Computed values

Compound & Theory & Remark & Segregation energy referenced to the identical defect in bulk RhAl (negative values favor segregation) [eV] \\
\hline
Σ3 (111)[1-10] symmetric tilt grain-boundary diffusion of the substitutional Cu–vacancy pair, vacancy on Rh sites, in CsCl-type RhAl & RPBE & not checked against measurements & -0.89 \\